Calculated properties

CaB6 (Pm-3m) by WC -> calculated band gap 0.0 eV; vs lab value: band gap = 1.0 eV
Ba2IrO6 (Fm-3m), +4.5% biaxial strain in the (110) plane, other dimensions held by HISS -> calculated band gap 0.0 eV